compound	space group	theory	energy relative to the I-4 order with 100% unlike pairs [meV/atom]
AlNaO4Si	No. 5	HSE06	41.23